Relaxed structures from a DFT study of the P vacancy at the P core of the Lomer edge dislocation in InP (F-43m)

They can include metastable forms and reference structures, such as a clean host or a free molecule. Learned potentials proposed many of the starting structures, and made any amorphous part.

The defect in the dipole's cell (In280P279, charge +1), relaxed in r2SCAN:
559
Lattice="20.6708 -20.9767 -2.0937 20.6722 20.9767 2.0832 0 0 16.707" pbc="T T T"
In 20.648 -18.754 -0.003
P 22.824 -17.261 -0.004
P 18.646 -17.21 -0.003
In 21.265 -12.772 -0.003
In 25.397 -12.801 -0.004
In 17.215 -12.639 0
In 13.124 -12.429 0.025
P 23.347 -11.258 -0.004
P 27.554 -11.343 -0.004
P 19.286 -11.197 -0.003
P 11.022 -11.081 -0.01
P 15.228 -11.104 -0.001
In 8.949 -6.908 -0.005
In 13.094 -6.908 -0.006
In 17.186 -6.833 -0.004
In 21.202 -6.735 -0.003
In 25.36 -6.725 -0.003
In 29.585 -6.641 -0.001
In 33.802 -6.642 -0.002
P 11.021 -5.532 -0.006
P 6.931 -5.43 -0.005
P 15.113 -5.43 -0.005
P 19.123 -5.229 -0.004
P 23.239 -5.218 -0.003
P 27.419 -5.161 0
P 35.967 -5.161 -0.002
P 31.693 -5.044 0
In 9.652 -1.222 -0.006
In 12.391 -1.223 -0.005
In 1.567 -0.762 0.003
In 5.724 -0.843 -0.001
In 16.319 -0.843 -0.004
In 20.476 -0.761 -0.002
In 24.686 -0.723 0.002
In 38.701 -0.724 -0.002
In 28.978 -0.576 0.028
In 34.409 -0.576 0.026
P 20.226 -20.205 2.088
In 23.12 -15.785 2.082
In 19 -15.749 2.082
P 21.104 -14.252 2.083
P 25.276 -14.311 2.083
P 17.127 -14.069 2.089
In 23.366 -9.754 2.084
In 27.549 -9.792 2.085
In 11.022 -9.673 2.081
In 15.215 -9.694 2.087
In 19.299 -9.75 2.086
P 8.919 -8.318 2.082
P 13.124 -8.318 2.081
P 17.268 -8.258 2.085
P 21.315 -8.214 2.085
P 25.453 -8.247 2.085
P 29.622 -8.197 2.086
In 11.021 -4.123 2.083
In 7.064 -4.012 2.085
In 14.98 -4.012 2.084
In 18.895 -3.763 2.084
In 23.016 -3.731 2.085
In 27.267 -3.645 2.085
In 36.12 -3.645 2.083
In 31.693 -3.493 2.088
P 9.072 -2.574 2.083
P 12.972 -2.575 2.084
P 5.254 -2.277 2.087
P 16.789 -2.276 2.084
P 20.88 -2.218 2.085
P 25.048 -2.196 2.086
P 38.338 -2.196 2.082
P 29.369 -2.087 2.085
P 34.018 -2.088 2.084
In 8.497 2.01 2.087
In 13.546 2.01 2.085
In 4.189 2.185 2.089
In 17.855 2.186 2.085
In 22.066 2.223 2.085
In 26.219 2.266 2.089
In 37.168 2.266 2.086
P 11.022 3.211 2.087
P 6.445 3.612 2.088
P 15.598 3.611 2.086
P 19.89 3.716 2.085
P 24.07 3.766 2.085
P 27.938 4.114 2.091
P 35.449 4.114 2.09
In 8.944 8.013 2.089
In 13.1 8.013 2.088
In 17.318 8.175 2.086
In 21.451 8.204 2.085
In 25.5 8.338 2.086
In 29.592 8.547 2.109
P 11.022 9.612 2.09
P 15.161 9.634 2.088
P 19.368 9.718 2.086
P 23.429 9.78 2.083
P 27.487 9.872 2.084
In 25.53 14.143 2.081
In 21.513 14.242 2.085
In 17.356 14.251 2.089
P 23.592 15.747 2.084
P 19.477 15.759 2.087
In 30.183 3.03 2.174
In 33.206 3.027 2.174
In 31.694 5.545 3.926
In 13.078 -12.526 4.116
P 15.183 -11.159 4.136
P 11.022 -11.109 4.149
P 29.674 7.016 4.094
P 33.713 7.017 4.093
In 20.709 -18.761 4.177
P 22.862 -17.257 4.173
P 18.733 -17.207 4.176
In 21.261 -12.773 4.171
In 25.395 -12.8 4.171
In 17.21 -12.641 4.181
P 23.344 -11.259 4.172
P 27.553 -11.342 4.172
P 19.281 -11.199 4.173
In 8.951 -6.912 4.172
In 13.092 -6.911 4.171
In 17.186 -6.833 4.174
In 21.202 -6.735 4.173
In 25.36 -6.726 4.172
In 29.583 -6.642 4.173
In 33.803 -6.642 4.173
P 11.021 -5.533 4.171
P 6.932 -5.433 4.173
P 15.111 -5.433 4.172
P 19.123 -5.229 4.173
P 23.238 -5.218 4.173
P 27.419 -5.16 4.172
P 35.968 -5.161 4.17
P 31.693 -5.045 4.174
In 9.652 -1.223 4.173
In 12.391 -1.224 4.173
In 1.568 -0.762 4.177
In 5.724 -0.843 4.176
In 16.319 -0.843 4.173
In 20.475 -0.762 4.172
In 24.684 -0.725 4.171
In 38.702 -0.725 4.167
In 28.961 -0.616 4.164
In 34.426 -0.617 4.163
P 7.935 0.619 4.176
P 14.108 0.619 4.175
P 3.751 0.739 4.179
P 18.292 0.739 4.175
P 22.488 0.772 4.176
P 26.705 0.837 4.184
P 36.682 0.837 4.181
P 30.579 1.421 4.174
P 32.808 1.42 4.175
In 11.022 4.807 4.174
In 6.651 5.105 4.175
In 15.393 5.105 4.173
In 19.595 5.192 4.171
In 23.716 5.227 4.17
In 27.671 5.523 4.179
In 35.716 5.524 4.178
P 8.918 6.447 4.176
P 13.125 6.447 4.176
P 17.439 6.666 4.174
P 21.611 6.725 4.171
P 25.588 6.907 4.175
In 11.022 11.175 4.178
In 15.166 11.185 4.176
In 19.35 11.222 4.175
In 23.416 11.227 4.172
In 27.501 11.282 4.172
P 17.262 12.729 4.176
P 25.448 12.718 4.171
P 13.093 12.779 4.178
P 21.4 12.762 4.173
In 19.699 17.245 4.175
In 23.82 17.213 4.172
P 21.835 18.758 4.173
In 11.022 -9.705 6.248
In 15.194 -9.732 6.227
P 13.117 -8.336 6.249
P 17.248 -8.282 6.246
P 31.694 4.461 6.189
In 29.638 8.45 6.2
P 27.532 9.817 6.221
P 20.236 -20.207 6.264
In 23.13 -15.781 6.261
In 19.014 -15.74 6.263
P 25.283 -14.307 6.261
P 21.117 -14.245 6.262
P 17.124 -14.081 6.264
In 19.297 -9.75 6.261
In 23.364 -9.754 6.26
In 27.549 -9.791 6.261
P 8.926 -8.337 6.251
P 21.313 -8.215 6.261
P 25.452 -8.247 6.261
P 29.622 -8.196 6.262
In 11.021 -4.127 6.262
In 7.064 -4.015 6.262
In 14.979 -4.015 6.261
In 18.894 -3.765 6.262
In 23.015 -3.731 6.261
In 27.265 -3.646 6.258
In 36.122 -3.647 6.257
In 31.693 -3.494 6.26
P 9.072 -2.577 6.261
P 12.971 -2.577 6.261
P 5.256 -2.279 6.264
P 16.788 -2.278 6.261
P 20.878 -2.219 6.261
P 25.047 -2.196 6.259
P 38.339 -2.196 6.256
P 29.369 -2.089 6.253
P 34.019 -2.089 6.252
In 8.506 2.01 6.264
In 13.537 2.011 6.262
In 4.215 2.184 6.267
In 17.828 2.184 6.262
In 22.005 2.215 6.265
In 26.096 2.257 6.271
In 37.291 2.258 6.268
In 29.911 2.753 6.291
In 33.477 2.753 6.292
P 11.022 3.212 6.264
P 6.46 3.614 6.265
P 15.583 3.614 6.263
P 19.853 3.72 6.262
P 23.981 3.769 6.264
P 27.808 4.074 6.258
P 35.58 4.075 6.257
In 8.944 8.014 6.265
In 13.101 8.014 6.264
In 17.32 8.176 6.262
In 21.455 8.203 6.26
In 25.506 8.335 6.266
P 11.022 9.613 6.266
P 15.162 9.634 6.264
P 19.371 9.717 6.262
P 23.434 9.778 6.26
In 25.53 14.143 6.259
In 21.513 14.242 6.261
In 17.356 14.251 6.264
P 23.592 15.747 6.26
P 19.477 15.759 6.262
P 22.865 -17.256 8.349
In 25.4 -12.797 8.35
In 17.217 -12.642 8.348
In 13.131 -12.452 8.334
P 19.288 -11.198 8.349
P 11.022 -11.105 8.342
P 15.23 -11.107 8.34
In 8.951 -6.929 8.343
In 13.092 -6.928 8.341
In 17.174 -6.854 8.339
In 21.2 -6.736 8.349
In 25.358 -6.726 8.349
In 33.804 -6.642 8.35
P 11.021 -5.547 8.345
P 6.937 -5.443 8.346
P 15.107 -5.443 8.345
P 19.111 -5.242 8.345
P 23.236 -5.218 8.349
P 27.417 -5.16 8.349
P 35.97 -5.161 8.347
P 31.693 -5.045 8.35
In 9.653 -1.224 8.349
In 12.391 -1.224 8.349
In 16.316 -0.845 8.349
In 20.469 -0.766 8.35
In 38.708 -0.731 8.347
P 18.287 0.739 8.35
In 27.684 5.503 8.346
In 35.704 5.503 8.346
In 31.694 5.824 8.296
P 25.591 6.896 8.35
P 29.588 7.12 8.328
P 33.8 7.121 8.328
In 19.351 11.222 8.35
In 23.419 11.226 8.347
In 27.521 11.244 8.312
P 25.467 12.695 8.332
P 21.403 12.762 8.349
In 23.821 17.211 8.349
P 21.838 18.758 8.349
In 20.713 -18.761 8.35
P 18.737 -17.207 8.35
In 21.271 -12.767 8.35
P 23.352 -11.254 8.351
P 27.556 -11.339 8.351
In 29.583 -6.641 8.351
In 1.575 -0.766 8.354
In 5.727 -0.845 8.352
In 24.678 -0.731 8.35
In 28.958 -0.646 8.354
In 34.429 -0.646 8.353
P 7.937 0.619 8.352
P 14.106 0.619 8.35
P 3.756 0.739 8.354
P 22.479 0.769 8.351
P 26.696 0.833 8.354
P 36.692 0.834 8.351
P 30.576 1.375 8.371
P 32.811 1.375 8.371
In 11.022 4.809 8.352
In 6.657 5.107 8.354
In 15.387 5.107 8.351
In 19.585 5.195 8.35
In 23.701 5.237 8.351
P 8.921 6.45 8.354
P 13.123 6.45 8.353
P 17.431 6.67 8.352
P 21.598 6.731 8.351
In 11.022 11.176 8.354
In 15.167 11.186 8.353
P 17.263 12.729 8.352
P 13.094 12.78 8.355
In 19.7 17.245 8.35
P 20.237 -20.208 10.437
In 23.131 -15.782 10.438
In 19.016 -15.74 10.436
P 25.284 -14.307 10.438
P 21.118 -14.245 10.438
P 17.128 -14.077 10.437
In 19.3 -9.751 10.438
In 23.368 -9.751 10.44
In 27.55 -9.788 10.44
In 11.022 -9.698 10.432
In 15.209 -9.709 10.437
P 8.924 -8.332 10.438
P 13.119 -8.332 10.436
P 17.262 -8.267 10.439
P 21.315 -8.213 10.439
P 25.455 -8.241 10.442
P 29.622 -8.192 10.442
In 11.022 -4.131 10.431
In 7.064 -4.019 10.433
In 14.979 -4.019 10.432
In 18.89 -3.772 10.433
In 23.011 -3.734 10.438
In 27.259 -3.655 10.443
In 36.128 -3.655 10.441
In 31.693 -3.503 10.443
P 9.072 -2.581 10.434
P 12.971 -2.581 10.434
P 5.257 -2.281 10.438
P 16.786 -2.281 10.435
P 20.873 -2.224 10.436
P 25.043 -2.2 10.439
P 38.344 -2.2 10.436
P 29.363 -2.105 10.445
P 34.024 -2.105 10.444
In 8.508 2.01 10.44
In 13.536 2.01 10.438
In 4.218 2.183 10.442
In 17.826 2.184 10.438
In 22.002 2.215 10.438
In 26.091 2.253 10.439
In 37.296 2.253 10.436
P 11.022 3.212 10.441
P 6.462 3.614 10.442
P 15.581 3.614 10.439
P 19.849 3.72 10.439
P 23.978 3.769 10.438
P 27.804 4.071 10.436
P 35.583 4.071 10.435
P 31.694 4.465 10.396
In 8.945 8.017 10.443
In 13.099 8.016 10.442
In 17.315 8.179 10.44
In 21.445 8.209 10.438
In 25.499 8.334 10.434
In 29.585 8.524 10.418
P 11.022 9.616 10.444
P 15.159 9.638 10.443
P 19.363 9.723 10.441
P 23.427 9.779 10.436
P 27.486 9.869 10.425
In 25.541 14.122 10.424
In 21.516 14.241 10.437
In 17.358 14.25 10.44
P 23.604 15.734 10.432
P 19.48 15.758 10.438
In 29.91 2.759 10.456
In 33.477 2.759 10.456
In 20.711 -18.762 12.524
P 22.863 -17.257 12.525
P 18.737 -17.205 12.526
In 21.265 -12.772 12.528
In 25.397 -12.8 12.528
In 17.217 -12.645 12.524
In 13.12 -12.461 12.523
P 23.348 -11.257 12.528
P 27.554 -11.341 12.528
P 19.285 -11.198 12.528
P 11.022 -11.102 12.533
P 15.221 -11.118 12.537
In 8.95 -6.913 12.521
In 13.094 -6.912 12.519
In 17.186 -6.835 12.524
In 21.203 -6.734 12.527
In 25.363 -6.721 12.533
In 29.584 -6.638 12.532
In 33.803 -6.638 12.532
P 11.021 -5.536 12.523
P 6.932 -5.433 12.525
P 15.112 -5.433 12.524
P 19.123 -5.23 12.526
P 23.238 -5.216 12.529
P 27.421 -5.153 12.54
P 35.965 -5.153 12.539
P 31.693 -5.039 12.539
In 9.653 -1.227 12.522
In 12.391 -1.227 12.522
In 1.575 -0.769 12.53
In 5.727 -0.847 12.527
In 16.316 -0.846 12.524
In 20.468 -0.768 12.525
In 24.678 -0.731 12.527
In 38.709 -0.731 12.524
In 28.962 -0.641 12.534
In 34.426 -0.641 12.533
P 7.938 0.617 12.527
P 14.105 0.617 12.525
P 3.756 0.737 12.529
P 18.287 0.738 12.525
P 22.478 0.769 12.525
P 26.695 0.835 12.527
P 36.692 0.835 12.523
In 11.022 4.808 12.529
In 6.657 5.107 12.53
In 15.387 5.107 12.528
In 19.584 5.195 12.527
In 23.7 5.237 12.524
In 27.681 5.512 12.514
In 35.706 5.512 12.513
In 31.694 5.836 12.473
P 8.921 6.449 12.531
P 13.123 6.449 12.53
P 17.431 6.67 12.528
P 21.597 6.731 12.526
P 25.587 6.899 12.522
P 29.586 7.129 12.516
P 33.802 7.13 12.515
In 11.022 11.179 12.534
In 15.166 11.188 12.532
In 19.348 11.225 12.53
In 23.416 11.226 12.524
In 27.507 11.267 12.522
P 17.26 12.735 12.533
P 25.454 12.709 12.524
P 13.093 12.784 12.535
P 21.4 12.763 12.527
In 19.704 17.242 12.528
In 23.826 17.204 12.52
P 21.843 18.752 12.524
P 30.575 1.388 12.553
P 32.812 1.388 12.553
P 20.225 -20.204 14.613
In 23.122 -15.786 14.617
In 19.004 -15.747 14.62
P 21.107 -14.25 14.617
P 25.277 -14.311 14.615
P 17.126 -14.072 14.618
In 23.366 -9.754 14.616
In 27.55 -9.791 14.616
In 11.022 -9.674 14.609
In 15.212 -9.693 14.617
In 19.3 -9.749 14.615
P 8.92 -8.318 14.612
P 13.123 -8.318 14.611
P 17.267 -8.259 14.614
P 21.316 -8.214 14.616
P 25.454 -8.247 14.617
P 29.622 -8.196 14.618
In 11.022 -4.124 14.611
In 7.063 -4.013 14.613
In 14.981 -4.013 14.612
In 18.896 -3.763 14.615
In 23.017 -3.73 14.618
In 27.273 -3.633 14.63
In 36.114 -3.633 14.629
In 31.693 -3.482 14.627
P 9.072 -2.575 14.613
P 12.972 -2.576 14.613
P 5.254 -2.277 14.617
P 16.789 -2.276 14.614
P 20.88 -2.217 14.617
P 25.049 -2.193 14.62
P 38.338 -2.193 14.617
P 29.376 -2.065 14.647
P 34.011 -2.065 14.646
In 8.507 2.009 14.616
In 13.537 2.009 14.614
In 4.216 2.183 14.618
In 17.828 2.183 14.613
In 22.004 2.214 14.612
In 26.088 2.256 14.607
In 37.3 2.256 14.604
In 29.892 2.757 14.638
In 33.495 2.756 14.638
P 11.022 3.212 14.617
P 6.461 3.613 14.618
P 15.583 3.613 14.615
P 19.851 3.72 14.615
P 23.978 3.772 14.613
P 27.798 4.079 14.604
P 35.589 4.079 14.603
P 31.694 4.452 14.576
In 8.944 8.015 14.62
In 13.1 8.015 14.619
In 17.318 8.176 14.618
In 21.45 8.205 14.616
In 25.499 8.332 14.609
In 29.596 8.516 14.607
P 11.022 9.614 14.621
P 15.161 9.635 14.619
P 19.367 9.719 14.618
P 23.43 9.779 14.614
P 27.494 9.858 14.622
In 25.53 14.142 14.609
In 21.512 14.242 14.616
In 17.353 14.255 14.624
P 23.593 15.746 14.613
P 19.477 15.76 14.619
In 31.695 5.938 16.531
P 7.934 0.619 16.704
P 14.108 0.619 16.703
P 3.75 0.739 16.706
P 18.293 0.739 16.702
P 22.489 0.773 16.701
P 26.704 0.844 16.698
P 36.684 0.845 16.695
In 11.022 4.807 16.707
In 6.652 5.104 16.708
In 15.392 5.104 16.706
In 19.594 5.191 16.707
In 23.712 5.229 16.708
In 27.658 5.492 16.693
In 35.73 5.492 16.692
P 8.919 6.447 16.708
P 13.125 6.447 16.707
P 17.438 6.666 16.706
P 21.608 6.726 16.705
P 25.589 6.904 16.704
P 29.568 7.114 16.743
P 33.821 7.115 16.742
In 11.022 11.176 16.709
In 15.166 11.186 16.708
In 19.349 11.222 16.706
In 23.416 11.228 16.702
In 27.504 11.283 16.701
P 17.262 12.729 16.708
P 25.448 12.717 16.699
P 13.093 12.78 16.71
P 21.399 12.762 16.704
In 19.698 17.246 16.707
In 23.82 17.213 16.702
P 21.835 18.759 16.705
P 30.575 1.502 16.796
P 32.812 1.502 16.796
